Calculations on Ca9Sb4As2O2 [I4/m] with HSE06 yield a computed direct gap Eg^dir of 1.41 eV. Calculations on wurtzite LiF [P6₃mc, No. 186] with HSE06 yield a computed direct gap Eg^dir of 10.02 eV. In experiments on LiF (NaCl structure, Fm-3m), the band gap is 13.6 eV.